Calculated properties

Crystal & System & Functional & Remark & Result \\
\hline
SiO2 glass of ordinary density modelled by the bond-switching method & one CO2 molecule, at one cell's bottleneck, in a ring of 8 Si and 8 O atoms, centred 2.42 Å from the nearest atom of the undisturbed glass, closest contact O to O 2.63 Å, at the transition state & r2SCAN+rVV10 & the glass is a bond-switching model & harmonic wavenumber ν̃ of the 7th highest guest mode in a rigid glass matrix 140 cm-1; harmonic wavenumber ν̃ of the 8th highest guest mode in a rigid glass matrix 70 cm-1 \\
H-containing amorphous SiBCN (8 at.% H, simulated as Si28B24N54C8H10) & one HF molecule, solute at rest in its lowest-energy site in one amorphous cell, centred 2.56 Å from the nearest atom of the solute-free host, minimum solute–host separation r(H–N) = 1.70 Å & r2SCAN+rVV10 & the glass is a bond-switching model; for the intact gas, which may also react with the glass & largest harmonic wavenumber of the guest species with the host immobilized 2980 cm-1; 2nd highest harmonic frequency of the guest (host atoms fixed) 930 cm-1; 3rd highest harmonic frequency of the guest (host atoms fixed) 830 cm-1; harmonic wavenumber ν̃ of the 4th highest guest mode in a rigid glass matrix 200 cm-1; harmonic wavenumber ν̃ of the 5th highest guest mode in a rigid glass matrix 110 cm-1; harmonic wavenumber ν̃ of the 6th highest guest mode in a rigid glass matrix 90 cm-1 \\
hydrogenated amorphous silicon carbonitride (a-SiCN:H, 39 at.% H, Si36N22C28H54 cell) & one Ar atom, at the TS, bottleneck of one cell, d(center–nearest atom) = 2.05 Å in the unperturbed host, guest–host d_min = 2.21 Å for Ar···H & r2SCAN+rVV10 & the glass is a bond-switching model & largest harmonic wavenumber of the guest species with the host immobilized 210 cm-1; 2nd highest harmonic frequency of the guest (host atoms fixed) 140 cm-1 \\
p-OSG (SiCOH) with 2 CH3 per 3 Si (cell composition Si27C18O45H54) & one He atom, solute at rest in its lowest-energy site in one amorphous cell, centred 2.74 Å from the nearest atom of the solute-free host, minimum solute–host separation r(He–H) = 2.78 Å & r2SCAN+rVV10 & the glass is a bond-switching model & largest harmonic wavenumber of the guest species with the host immobilized 90 cm-1 \\
amorphous SiO2 with one OH group per six Si atoms (Si36O75H6 model) & one CO2 molecule, at the TS, bottleneck of one cell, d(center–nearest atom) = 2.14 Å in the unperturbed host, guest–host d_min = 1.83 Å for O···H & r2SCAN+rVV10 & the glass is a bond-switching model; a lower path may be missing & harmonic wavenumber ν̃ of the 7th highest guest mode in a rigid glass matrix 140 cm-1; harmonic wavenumber ν̃ of the 8th highest guest mode in a rigid glass matrix 90 cm-1 \\
a-Si:H supercell of composition H12Si108 (hydrogen atomic fraction 10%) & one CH4 molecule, at the TS, bottleneck of one cell, d(center–nearest atom) = 1 Å in the unperturbed host, guest–host d_min = 2.10 Å for H···Si & r2SCAN+rVV10 & a learned potential made the glass; bonds of the glass change; what the saddle joins is unconfirmed; the barrier is only a lower bound for its path; one of the path's saddles is unconfirmed, so the barrier may be too low; a lower path may be missing & harmonic wavenumber ν̃ of the 7th highest guest mode in a rigid glass matrix 1270 cm-1; harmonic wavenumber ν̃ of the 8th highest guest mode in a rigid glass matrix 1250 cm-1; harmonic wavenumber ν̃ of the 9th highest guest mode in a rigid glass matrix 780 cm-1; harmonic wavenumber ν̃ of the 10th highest guest mode in a rigid glass matrix 550 cm-1; harmonic wavenumber ν̃ of the 11th highest guest mode in a rigid glass matrix 440 cm-1; harmonic wavenumber ν̃ of the 12th highest guest mode in a rigid glass matrix 430 cm-1 \\
hydrogenated amorphous silicon carbonitride (a-SiCN:H, 21 at.% H, Si46N32C26H28 cell) & one Cl2 molecule, solute at rest in its lowest-energy site in one amorphous cell, centred 1.77 Å from the nearest atom of the solute-free host, minimum solute–host separation r(Cl–H) = 1.93 Å & r2SCAN+rVV10 & the glass is a bond-switching model; for the intact gas, which may also react with the glass & largest harmonic wavenumber of the guest species with the host immobilized 340 cm-1; 2nd highest harmonic frequency of the guest (host atoms fixed) 260 cm-1; 3rd highest harmonic frequency of the guest (host atoms fixed) 230 cm-1; harmonic wavenumber ν̃ of the 4th highest guest mode in a rigid glass matrix 180 cm-1; harmonic wavenumber ν̃ of the 5th highest guest mode in a rigid glass matrix 160 cm-1; harmonic wavenumber ν̃ of the 6th highest guest mode in a rigid glass matrix 130 cm-1 \\
glassy phosphosilicate network of composition Si32P4O74 with 0.125 P atoms per Si & one Ar atom, at the transition state in one cell's bottleneck window, ringed by 8 silicon, 2 phosphorus and 10 oxygen atoms, centered 2.11 Å from the nearest atom of the unperturbed matrix, closest approach 2.81 Å between argon and oxygen & r2SCAN+rVV10 & the glass is a bond-switching model & largest harmonic wavenumber of the guest species with the host immobilized 200 cm-1; 2nd highest harmonic frequency of the guest (host atoms fixed) 160 cm-1 \\
BPSG (Si28B6P4O75 model, Si:B:P = 14:3:2) & one H2 molecule, solute at rest in its lowest-energy site in one amorphous cell, centred 3.06 Å from the nearest atom of the solute-free host, minimum solute–host separation r(H–O) = 2.73 Å & r2SCAN+rVV10 & the glass is a bond-switching model & largest harmonic wavenumber of the guest species with the host immobilized 4340 cm-1; 2nd highest harmonic frequency of the guest (host atoms fixed) 330 cm-1; 3rd highest harmonic frequency of the guest (host atoms fixed) 230 cm-1; harmonic wavenumber ν̃ of the 4th highest guest mode in a rigid glass matrix 210 cm-1; harmonic wavenumber ν̃ of the 5th highest guest mode in a rigid glass matrix 190 cm-1 \\
amorphous SiC:H dielectric whose H atomic fraction is 42% (represented by Si40C44H60) & one Ne atom, at the TS, bottleneck of one cell, d(center–nearest atom) = 1.37 Å in the unperturbed host, guest–host d_min = 2.03 Å for Ne···H & r2SCAN+rVV10 & the glass is a bond-switching model & largest harmonic wavenumber of the guest species with the host immobilized 230 cm-1; 2nd highest harmonic frequency of the guest (host atoms fixed) 150 cm-1 \\
amorphous Ta2O5 & one H2 molecule, at one cell's lowest site, centred 2.66 Å from the nearest atom of the undisturbed glass, closest contact H to O 2.41 Å, at rest & r2SCAN+rVV10 & a learned potential made the glass & largest harmonic wavenumber of the guest species with the host immobilized 4300 cm-1; 2nd highest harmonic frequency of the guest (host atoms fixed) 490 cm-1; 3rd highest harmonic frequency of the guest (host atoms fixed) 370 cm-1; harmonic wavenumber ν̃ of the 4th highest guest mode in a rigid glass matrix 290 cm-1; harmonic wavenumber ν̃ of the 5th highest guest mode in a rigid glass matrix 260 cm-1; harmonic wavenumber ν̃ of the 6th highest guest mode in a rigid glass matrix 210 cm-1 \\
methyl-terminated OSG (SiCOH) with Me/Si = 1.0 (Si22C22O33H66 cell) & one Ne atom, at the TS, bottleneck of one cell, d(center–nearest atom) = 1.57 Å in the unperturbed host, guest–host d_min = 2.44 Å for Ne···H & r2SCAN+rVV10 & the glass is a bond-switching model; what the saddle joins is unconfirmed; the barrier is only a lower bound for its path; one of the path's saddles is unconfirmed, so the barrier may be too low & largest harmonic wavenumber of the guest species with the host immobilized 120 cm-1; 2nd highest harmonic frequency of the guest (host atoms fixed) 90 cm-1 \\